r²SCAN + harmonic transition-state theory gives diffusion of interstitial H in tantalum(IV) carbide (Fm-3m) (over-barrier hopping only, P_H2 = 1 bar, extrapolated from the dilute limit, compound precipitation ignored) (remark: not checked against measurements) a log10 of the permeability in atoms/(m s) (100 °C) of -15.9, a log10 of the permeability in atoms/(m s) (400 °C) of -0.2 and a log10 of the permeability in atoms/(m s) (800 °C) of 7.2.
transition-state theory on r²SCAN+rVV10 gives MoCl5 adsorbed on a full inhibitor layer of aniline (bound by aniline + OH* → C6H6N* + H2O; 2.7 per nm²), less one molecule per cell, on a-MoO3 surface (4.1 OH nm⁻²) representing the native oxide of molybdenum (simulation cell cross-section 1.46 nm²) (remark: not checked against measurements; one patch of a glass that a learned potential made; with estimated vibrations) a Arrhenius activation energy of molecular desorption (400 °C) of 1.72 eV, a log10 of the prefactor of molecular desorption in s⁻¹ (400 °C) of 17.4, a log10 of the rate constant of molecular desorption in s⁻¹ (250 °C) of 0.7, a log10 of the rate constant of molecular desorption in s⁻¹ (400 °C) of 4.5 and a log10 of the rate constant of molecular desorption in s⁻¹ (550 °C) of 6.8.